First-principles data

compound  case  functional  remark  result
H/Si(110) (H-capped everywhere but the reacting site)  band of the Ge-H stretch of GeH3 bonded to Ge (one mode per cell) at the reacting site before the step GeH3* → GeH* + H2(g) (at two bonded surface atoms (Ge-GeH3 and Ge-H)), 1.3 nm² per periodic cell  GGA-PBEsol  -  harmonic vibrational frequency 2101 1/cm
a-SiO₂ surface at a coverage of 4.1 OH/nm²  band of the antisymmetric deformation of CH3 bonded to Si (4 modes per cell) at the reacting site after the step O-H* + SiMe3(NMe2) → O-SiMe2(NMe2)* + CH4, 1.5 nm² per periodic cell  GGA-PBEsol  such values missed their lab check in r2SCAN+rVV10; one small patch, and a learned potential made the glass; the product may have lower forms  harmonic band position averaged over modes with intensities as weights 1378 1/cm
beta-silicon nitride  complex formed by a Mg-for-Si substitution and a C-for-Si substitution, charge 0, C1 symmetry, local vibrational mode: the 3rd highest of 4 found about its light atoms, mostly of atoms other than the defect's C, in a phonon gap  r²SCAN  its lab check passed, but had no case like this; further local modes may be missing  harmonic frequency 784 1/cm; harmonic vibrational wavenumber after ¹²C → ¹³C isotopic substitution of the defect's C 782 1/cm